Within DD-RSH-CAM, titanium on a lattice site in c-elemental silicon is found to have a shortest Ti–Si separation, defect charge -1 of 2.45 Å and an off-centre displacement of the Ti atom at charge -1 of 0.22 Å.